First-principles data

We ran PBEsol on a sheet of MoTe2 (+1.2% biaxial strain in its plane) and found that its total energy per atom referenced to zero strain is 3.209 meV atom⁻¹ and its average in-plane stress σ$_{2D}$ (+ tensile, − compressive) is 1.270 N/m.
We ran PET-MAD-S 1.6 (machine-learned potential) on ordered In$_{0.5}$Ga$_{0.5}$As in P3m1 (+1.5% (11$\bar{2}$0) biaxial strain) and found that its total energy per atom referenced to zero strain is 4.293 meV atom⁻¹ and its mean in-plane normal stress in the tension-positive convention is 1.762 GPa.
When Hf$_2$ZrTiN$_4$ in P2/m (-1.5% (001) biaxial strain) is calculated with PET-OMat-S (machine-learned potential), the total energy per atom referenced to zero strain is 6.670 meV atom⁻¹ and the mean in-plane normal stress in the tension-positive convention is -6.406 GPa.
We ran PBE on BeZnSe2 in P3m1 (+4.5% shear strain between [1-100] and [0001]) and found that its total energy per atom referenced to zero strain is 3.920 meV atom⁻¹ and its shear stress is 1.363 GPa.